Calculated properties

C$_4$H$_4$Br$_2$N$_2$ (space group No. 2) by r2SCAN+rVV10 → electrons per atom (filled shells, Br 4p) 5.0, band centre from the valence band top (filled shells, Br 4p) -3.09 eV
Ba$_3$Pd$_2$Sn$_4$ (space group No. 12) by r2SCAN → electrons per atom (filled shells, Sn 5p) 3.2, band centre from the Fermi level (filled shells, Sn 5p) -1.92 eV
Mg$_2$SnSiP$_4$ (space group No. 82) by r2SCAN → electrons per atom (filled shells, Sn 5s) 1.2, band centre from the valence band top (filled shells, Sn 5s) -7.83 eV, electrons per atom (filled shells, Sn 5p) 2.2, electrons per atom (filled shells, Si 3p) 2.4, electrons per atom (filled shells, P 3p) 4.2, band centre from the valence band top (filled shells, P 3p) -2.08 eV
YbV$_4$O$_8$ (space group No. 14) by r2SCAN+U → electrons per atom (filled shells, O 2p) 5.0, band centre from the Fermi level (filled shells, O 2p) -4.61 eV